Computed values

With DD-PBE0 on HSE06 geometries, we obtain for the point defect Ge_Zr in m-ZrO2 (charge +1, spin 1/2, about C1 symmetry, nucleus: Zr with 7 O at 2.02 to 2.29 Å, 2.14 Å from the atom with the most spin) an e²qQ/h (⁹¹Zr) of -23.6 MHz and a ∫(ρ↑ − ρ↓) dV over the atom's Voronoi cell of -0.014 electrons.
With DD-PBE0 on HSE06 geometries, we obtain for C on O's site in HfZrO4 [Pc] (polar orthorhombic phase, Hf and Zr in alternate (001) planes, charge -1, spin 1/2, on the O site with 2 Hf and 2 Zr at a mean 2.19 Å, about C1 symmetry, nucleus: Zr with 6 O at 2.04 to 2.32 Å and 1 C at 2.19 Å, 2.19 Å from the atom with the most spin) (remark: this charge is never the stable one) an e²qQ/h (⁹¹Zr) of -19.8 MHz and a ∫(ρ↑ − ρ↓) dV over the atom's Voronoi cell of 0.070 electrons.